Calculated properties

Mo<sub>2</sub>Se<sub>3</sub>Te (P-6m2), 15% unlike-species pairs, P3m1 ordering by r2SCAN+D3(BJ) → energy relative to the P3m1 ordering with 6% unlike pairs 1.184 meV per atom